La<sub>2</sub>PdPt<sub>6</sub>B (space group R-3m, no. 166) by r2SCAN meta-GGA → hyperbolic window width 0.00 eV, mean imaginary part of the interband dielectric function from 800 to 2500 nm 33